* clean Si(001)-(2×1), reaction NH3(g) → NH2* + H* (dissociative adsorption) at neighbouring atoms of two dimers in one row (bare Ge and bare Ge), surface cell area 2.36 nm²: transition-state theory on r²SCAN+rVV10 (remark: this method missed its lab check on barriers; a state with two lone dangling bonds may have a lower, spin-polarized form; the adsorbed state is at another site) base-10 logarithm of the rate constant (s⁻¹) at 400 °C, with the adsorbed state as the initial state 1.5, base-10 logarithm of the rate constant (s⁻¹) at 600 °C, with the adsorbed state as the initial state 4.0, base-10 logarithm of the rate constant (s⁻¹) at 800 °C, with the adsorbed state as the initial state 5.6, base-10 logarithm of the rate constant (s⁻¹) at 1000 °C, with the adsorbed state as the initial state 6.8
* α-cristobalite SiO2(101) surface with a single-silanol density of 4.9 nm⁻², reaction O-SiMe3* + SiH2Cl2 → O-SiH2Cl* + SiMe3Cl (inhibitor's displacement; following O-H* + SiMe3(NMe2) → O-SiMe3* + HNMe2; the grafted Si is bonded to one O of the surface), surface cell area 1.63 nm²: transition-state theory on ωB97M-V//r²SCAN+rVV10 with a CCSD(T) cluster correction (remark: not checked against measurements) base-10 logarithm of the rate constant (s⁻¹) at 300 °C, with the adsorbed state as the initial state -11.1, base-10 logarithm of the rate constant (s⁻¹) at 400 °C, with the adsorbed state as the initial state -7.9
* Ge(100)-(2×1) with 0.5 ML OH and 0.5 ML H, one of each per dimer, every OH on the same side of the dimer row, reaction O-H* + SiH3(NiPr2) → O-SiH3* + HNiPr2 (first ligand exchange), surface cell area 1.28 nm²: transition-state theory on HSE06-D3(BJ)//r²SCAN+rVV10 (remark: r2SCAN+rVV10 missed its lab check on barriers; a higher saddle may lie on the way) base-10 logarithm of the rate constant (s⁻¹) at 100 °C, with the adsorbed state as the initial state 4.8, base-10 logarithm of the rate constant (s⁻¹) at 200 °C, with the adsorbed state as the initial state 6.3, base-10 logarithm of the rate constant (s⁻¹) at 300 °C, with the adsorbed state as the initial state 7.3, base-10 logarithm of the rate constant (s⁻¹) at 400 °C, with the adsorbed state as the initial state 8.0
* bare surface of amorphous Al2O3, reaction HfCl4 → HfCl3* + Cl* (dissociative adsorption), 1.11 nm² surface cell: transition-state theory on RPBE//r²SCAN+rVV10 (remark: r2SCAN+rVV10 missed its lab check on barriers; one patch of a glass that a learned potential made) log_10 k(100 °C) for barrier crossing by the adsorbed reactant (k in s⁻¹) 10.3, log_10 k(200 °C) for barrier crossing by the adsorbed reactant (k in s⁻¹) 10.7, log_10 k(300 °C) for barrier crossing by the adsorbed reactant (k in s⁻¹) 11.0, log_10 k(400 °C) for barrier crossing by the adsorbed reactant (k in s⁻¹) 11.1
* H-terminated Si(001)-(2×1) under −1.5% in-plane strain, reaction H* + H* → H2(g) (recombinative desorption) at the two atoms of one dimer (Si-H and Si-H), surface cell area 2.29 nm²: transition-state theory on r²SCAN+rVV10 (remark: this method missed its lab check on barriers) log10 of the rate constant in s⁻¹ at 400 °C -6.2, log10 of the rate constant in s⁻¹ at 600 °C -1.7, log10 of the rate constant in s⁻¹ at 800 °C 1.1, log10 of the rate constant in s⁻¹ at 1000 °C 3.1
* clean Si(001)-2×1 with one As atom just underneath the site, reaction GeH4(g) → GeH3* + H* (dissociative adsorption) at the two atoms of one dimer (bare Si and bare Si), surface cell area 2.36 nm²: transition-state theory on rev-vdW-DF2//r²SCAN+rVV10 (remark: r2SCAN+rVV10 missed its lab check on barriers) base-10 logarithm of the rate constant (s⁻¹) at 800 °C, with the adsorbed state as the initial state 10.4, base-10 logarithm of the rate constant (s⁻¹) at 1000 °C, with the adsorbed state as the initial state 10.7
* clean Si(001)-(2×1) with one top-layer Sn neighbour that is not bonded to the reaction site, at the nearest like site, reaction AsH3(g) → AsH2* + H* (dissociative adsorption) at the two atoms of one dimer (bare Si and bare Si), surface cell area 2.36 nm²: transition-state theory on r²SCAN+rVV10 (remark: this method missed its lab check on barriers; the adsorbed state is at another site) base-10 logarithm of the rate constant (s⁻¹) at 400 °C, with the adsorbed state as the initial state 8.4, base-10 logarithm of the rate constant (s⁻¹) at 600 °C, with the adsorbed state as the initial state 9.4, base-10 logarithm of the rate constant (s⁻¹) at 800 °C, with the adsorbed state as the initial state 10.0, base-10 logarithm of the rate constant (s⁻¹) at 1000 °C, with the adsorbed state as the initial state 10.4
* bare β-Si3N4(0001), reaction Si2Cl6 → SiCl3* + SiCl3* (dissociative adsorption; SiCl3 = trichlorosilyl), 1.50 nm² surface cell: transition-state theory on RPBE//r²SCAN+rVV10 (remark: r2SCAN+rVV10 missed its lab check on barriers) log_10 k(100 °C) for barrier crossing by the adsorbed reactant (k in s⁻¹) -7.3, log_10 k(200 °C) for barrier crossing by the adsorbed reactant (k in s⁻¹) -2.9, log_10 k(300 °C) for barrier crossing by the adsorbed reactant (k in s⁻¹) -0.1, log_10 k(400 °C) for barrier crossing by the adsorbed reactant (k in s⁻¹) 1.9